First-principles data

Within HSE06, ordered Ba0.25Sr0.75CdSbBr (Pm) (remark: doubtful: it includes the strain energy of another functional's geometry) is found to have an alloy formation enthalpy from the R-3m parent compounds SrCdSbBr and BaCdSbBr of -0.387 meV atom⁻¹.